Computed values

| formula | space group | case | theory | net spin magnetization integrated over the cell [Bohr magnetons] | largest on-site spin moment [Bohr magnetons] |
|---|---|---|---|---|---|
| Cu<sub>2</sub>Ba<sub>3</sub>Rb<sub>2</sub>Sb<sub>2</sub>S<sub>10</sub> | P-1, no. 2 | substitutional Cl impurity at the S site (next to 1 Sb), 1 out of 20 | DFT (PBEsol) | 1 | 0.214 |
| Cd2OSe | I-42d | Cu substituting for Cd, 1 in 16 | r2SCAN meta-GGA | 1.001 | 0.438 |